We ran DFT-r2SCAN on the tellurium-tellurium pair (Te_{Si}–Te_{Si}) in diamond cubic silicon (net spin 1 μB at charge +1 and 0 μB at charge 0) (remark: depends on the cell's size) and found that its generalized coordinate change ΔQ, charge states +1/0 is 0.85 amu^½ Å and its largest shift in atomic position between the relaxed +1 and 0 charge states is 0.05 Å.

When interstitial H near the interface of Hf0.5Zr0.5O2/SiO2 on Si(001) (3.1 Å into the amorphous Hf0.5Zr0.5O2 from interface 2, the first interface of SiO2 with Hf0.5Zr0.5O2, bonded to 1 O at charge +1, bonded to 2 Hf + 1 Zr at charge -1) is calculated with DFT-HSE06 (remark: one site in one model; a metastable level; the H stays a proton, with its electrons on the stack's own atoms; this method missed its lab check; includes rebonding), the offset ΔQ of the potential energy minima in the configuration coordinate diagram, 0/-1 is 19.1 amu^½ Å.

When oxygen-site tellurium in bixbyite indium oxide (space group Ia-3, #206) (net spin 1 μB at charge +3 and 0 μB at charge +2, in a metastable form at charge +3) is calculated with DFT-r2SCAN (remark: it has rearranged away from the named sites; one charge is never the lowest (negative U)), the generalized coordinate change ΔQ, charge states +3/+2 is 8.49 amu^½ Å and the largest shift in atomic position between the relaxed +3 and +2 charge states is 0.56 Å.

We ran HISS on copper at an interstitial site in α-alumina (net spin 1 μB at charge 0 and 0 μB at charge -1, in a metastable form at charge 0) (remark: one charge is never the lowest (negative U)) and found that its generalized coordinate change ΔQ, charge states 0/-1 is 4.24 amu^½ Å and its largest shift in atomic position between the relaxed 0 and -1 charge states is 0.63 Å.

When aluminum-site palladium in 2H-aluminum nitride (net spin 2 μB at charge +1 and 3 μB at charge 0) is calculated with DFT-r2SCAN, the generalized coordinate change ΔQ, charge states +1/0 is 1.83 amu^½ Å and the largest shift in atomic position between the relaxed +1 and 0 charge states is 0.21 Å.

When the vacancy-silicon pair (V_{In}–Si_{Ga}) in monoclinic IGZO (space group P2/m, #10) (with its cations ordered, on the In site with 6 O neighbours at a mean 2.19 Å, net spin 2 μB at charge +2 and 1 μB at charge +1) is calculated with HISS (remark: the same atoms are lower as another defect), the generalized coordinate change ΔQ, charge states +2/+1 is 3.15 amu^½ Å and the largest shift in atomic position between the relaxed +2 and +1 charge states is 0.21 Å.

We ran DFT-HSE06 on the hydrogen-magnesium pair (H_{i}–Mg_{Hf}) in monoclinic hafnium oxide (net spin 1 μB at charge 0 and 0 μB at charge -1) (remark: one charge is never the lowest (negative U)) and found that its generalized coordinate change ΔQ, charge states 0/-1 is 3.51 amu^½ Å and its largest shift in atomic position between the relaxed 0 and -1 charge states is 0.28 Å.

We ran HISS on oxygen-site carbon in cubic magnesium oxide (space group Fm-3m, #225) (net spin 3 μB at charge +1 and 2 μB at charge 0) and found that its generalized coordinate change ΔQ, charge states +1/0 is 1.44 amu^½ Å and its largest shift in atomic position between the relaxed +1 and 0 charge states is 0.09 Å.

We ran DFT-HSE06 on interstitial-type O defect near the boundary of non-crystalline HfO2 on non-crystalline Al2O3 (1.9 Å into the amorphous Al2O3 from interface 1, bonded to 1 Al + 2 Hf at charge +2, bonded to 2 Al + 1 Hf at charge -2) (remark: one site in one model; a metastable level; the defect moves or rebonds away from this site; its depth differs with its charge; this method missed its lab check; includes rebonding) and found that its offset ΔQ of the potential energy minima in the configuration coordinate diagram, 0/-1 is 15.8 amu^½ Å.

When interstitial O near the interface of Al2O3 on 4H-SiC(0001) (0.5 Å into the amorphous Al2O3 from interface 2, the C face, (000-1), of 4H-SiC against Al2O3, bonded to 3 Al at charge 0, bonded to 4 Al at charge -2) is calculated with DFT-HSE06 (remark: one site in one model; includes a wider rearrangement of the stack; the defect moves or rebonds away from this site; not converged with the cell's size; its depth differs with its charge; this method missed its lab check; includes rebonding), the offset ΔQ of the potential energy minima in the configuration coordinate diagram, 0/-2 is 17.7 amu^½ Å.

When zinc-site chromium in zincblende zinc sulfide (space group F-43m, #216) (net spin 3 μB at charge +1 and 4 μB at charge 0) is calculated with DFT-HSE06, the generalized coordinate change ΔQ, charge states +1/0 is 2.56 amu^½ Å and the largest shift in atomic position between the relaxed +1 and 0 charge states is 0.18 Å.

We ran DFT-HSE06 on interstitial O near the interface of monoclinic HfO2(001) on amorphous SiO2 (5.1 Å into the monoclinic HfO2 from interface 2, bonded to 3 Hf + 1 O at charge +2, bonded to 3 Hf at charge -2) (remark: one site in one model; the defect moves or rebonds away from this site; not converged with the cell's size; this method missed its lab check; includes rebonding) and found that its offset ΔQ of the potential energy minima in the configuration coordinate diagram, +2/0 is 18.3 amu^½ Å.

We ran DFT-HSE06 on interstitial oxygen near the interfaces of SiO2 on the polar basal faces of 4H-SiC (7.2 Å into the 4H-SiC from interface 1, the Si face, (0001), of 4H-SiC against SiO2, bonded to 1 C + 2 Si at charge +2, bonded to 4 Si at charge -2) (remark: one site in one model; this method missed its lab check; includes rebonding) and found that its offset ΔQ of the potential energy minima in the configuration coordinate diagram, 0/-2 is 8.3 amu^½ Å.

When Mg on Si's site next to Ti on Si's site in 4H-SiC (space group P63mc) (on the quasi-cubic site of Si and the quasi-cubic site of Si, net spin 1 μB at charge -1 and 0 μB at charge -2) is calculated with DFT-HSE06, the generalized coordinate change ΔQ, charge states -1/-2 is 0.77 amu^½ Å and the largest shift in atomic position between the relaxed -1 and -2 charge states is 0.07 Å.

When hafnium-site silicon in ordered Hf0.5Zr0.5O2 (space group Pc, #7) (net spin 0 μB at charge 0 and 1 μB at charge -1, in a metastable form at charge -1) is calculated with DD-r²SCAN (remark: it has rearranged away from the named sites), the generalized coordinate change ΔQ, charge states 0/-1 is 2.13 amu^½ Å and the largest shift in atomic position between the relaxed 0 and -1 charge states is 0.20 Å.

We ran DFT-r2SCAN on a tellurium vacancy in cubic zinc telluride (net spin 1 μB at charge +1 and 0 μB at charge 0) (remark: one charge is never the lowest (negative U)) and found that its generalized coordinate change ΔQ, charge states +1/0 is 13.87 amu^½ Å and its largest shift in atomic position between the relaxed +1 and 0 charge states is 1.35 Å.

We ran DFT-HSE06 on silicon-site carbon in β-silicon nitride (net spin 1 μB at charge -3 and 0 μB at charge -4) (remark: one charge is never the lowest (negative U); it has rearranged away from the named sites; the same atoms are lower as another defect; an unsure charge correction) and found that its generalized coordinate change ΔQ, charge states -3/-4 is 4.68 amu^½ Å and its largest shift in atomic position between the relaxed -3 and -4 charge states is 0.57 Å.

We ran DFT-r2SCAN on Mg on Si's site next to a vacancy of O in alpha-quartz SiO2 (space group P3221) (net spin 1 μB at charge -1 and 0 μB at charge -2, in a metastable form at charge -2) and found that its generalized coordinate change ΔQ, charge states -1/-2 is 2.91 amu^½ Å and its largest shift in atomic position between the relaxed -1 and -2 charge states is 0.36 Å.

When the fluorine-phosphorus pair (F_{i}–P_{N}) in wurtzite gallium nitride (space group P6_3mc, #186) (net spin 0 μB at charge +3 and 1 μB at charge +2, in a metastable form at charge +2) is calculated with HISS (remark: it has rearranged away from the named sites; one charge is never the lowest (negative U)), the generalized coordinate change ΔQ, charge states +3/+2 is 4.03 amu^½ Å and the largest shift in atomic position between the relaxed +3 and +2 charge states is 0.26 Å.

When oxygen-site carbon in hexagonal lanthanum oxide (net spin 1 μB at charge +1 and 2 μB at charge 0, in a metastable form at charge 0) is calculated with DFT-HSE06 (remark: one charge is never the lowest (negative U)), the generalized coordinate change ΔQ, charge states +1/0 is 4.41 amu^½ Å and the largest shift in atomic position between the relaxed +1 and 0 charge states is 0.33 Å.

We ran DFT-HSE06 on yttrium-site cobalt in cubic yttrium oxide (on the Y site with 6 O neighbours at a mean 2.28 Å, net spin 5 μB at charge +3 and 6 μB at charge +2) (remark: the same atoms are lower as another defect; may be a broken-symmetry spin state; the spin is unsure) and found that its generalized coordinate change ΔQ, charge states +3/+2 is 2.84 amu^½ Å and its largest shift in atomic position between the relaxed +3 and +2 charge states is 0.23 Å.

We ran DFT-HSE06 on titanium-site iron in anatase titanium dioxide (net spin 4 μB at charge 0 and 5 μB at charge -1) and found that its generalized coordinate change ΔQ, charge states 0/-1 is 2.16 amu^½ Å and its largest shift in atomic position between the relaxed 0 and -1 charge states is 0.22 Å.

When a tin vacancy in rutile tin dioxide (space group P4_2/mnm, #136) (net spin 0 μB at charge 0 and 1 μB at charge -1, in a metastable form at charge 0) is calculated with DD-r²SCAN (remark: the same atoms are lower as another defect), the generalized coordinate change ΔQ, charge states 0/-1 is 6.32 amu^½ Å and the largest shift in atomic position between the relaxed 0 and -1 charge states is 1.01 Å.

When boron-site manganese in cubic boron nitride (space group F-43m, #216) (net spin 3 μB at charge +1 and 4 μB at charge 0, in a metastable form at charge +1) is calculated with DFT-HSE06, the generalized coordinate change ΔQ, charge states +1/0 is 0.92 amu^½ Å and the largest shift in atomic position between the relaxed +1 and 0 charge states is 0.10 Å.

When interstitial-type O defect near the boundary of non-crystalline Al2O3 on non-crystalline InGaZnO4 (4.4 Å into the amorphous InGaZnO4 from interface 1, bonded to 2 O at charge +2, bonded to 2 Ga + 1 Zn at charge -2) is calculated with DFT-HSE06 (remark: one site in one model; the glass itself may hold the carrier; includes a wider rearrangement of the stack; the defect moves or rebonds away from this site; its depth differs with its charge; this method missed its lab check; includes rebonding), the offset ΔQ of the potential energy minima in the configuration coordinate diagram, +2/0 is 32.2 amu^½ Å.

When the hydrogen-vacancy pair (H_{i}–V_{Si}) in zincblende Si0.5Ge0.5 (space group F-43m, #216) (an ordered alloy, net spin 0 μB at charge +1 and 1 μB at charge 0) is calculated with DD-r²SCAN, the generalized coordinate change ΔQ, charge states +1/0 is 3.61 amu^½ Å and the largest shift in atomic position between the relaxed +1 and 0 charge states is 0.23 Å.

When zirconium-site gallium in m-zirconia (net spin 2 μB at charge +1 and 1 μB at charge 0, in a metastable form at charge 0) is calculated with DD-r²SCAN (remark: the same atoms are lower as another defect), the generalized coordinate change ΔQ, charge states +1/0 is 3.86 amu^½ Å and the largest shift in atomic position between the relaxed +1 and 0 charge states is 0.38 Å.